Ba₄RhAsBr₂ [P2/m]
functional: GGA-PBEsol
E_f: -1.34 eV/atom

In₄BP₄Sb [R3m], at 3 GPa
functional: SevenNet-l3i5 (machine-learned potential)
remark: doubtful: it relaxed to a cell whose proportions differ from the given one's by over 8%
mean atomic volume: 23.3 Å³/atom

KNa₂P [Pmmn]
functional: TASK
electron effective mass m*: 0.29 m_0

GaSb, -3% biaxial strain in the (110) plane
functional: r²SCAN
elastic strain energy: 19.90 meV per atom
avg. in-plane stress (+ = tension): -3.789 GPa